r²SCAN+rVV10 gives Hg3As4O12Cl2 (space group P-1) a formation energy from the elements of -1.12 eV per atom.

r²SCAN predicts that the (210) surface of SrPtH3 (space group Pm-3m) has a surface energy of 0.60 J/m².

G0W0 from HSE06 gives Al2(N3)3N (space group No. 166) a minimum direct energy gap Eg from HSE06-based G₀W₀ of 5.23 eV and an excess of the smallest direct quasiparticle bandgap over the fundamental one in one-shot GW from HSE06 of 0.00 eV.

r²SCAN gives CoNiAl3 (space group No. 156) a D_calc of 4.92 g/cc, an E_coh per atom of 4.52 eV per atom and a density of states at the Fermi level of 0.519 per eV per atom.

r²SCAN+U+rVV10 gives NiZrSnO6 (space group P321) a cell volume per atom of 11.0 Å³/atom.

r²SCAN gives Mg2AlNbO6 (space group No. 146) a formation energy from the elements of -3.05 eV per atom.

r²SCAN predicts that Gd5Ru2O12 (space group No. 12) has a compression modulus of 162 GPa.

r²SCAN+U predicts that Ni2InGaO5 (space group No. 11) has a D_calc of 6.42 g/cc and an energy relative to competing phases of 39 meV per atom.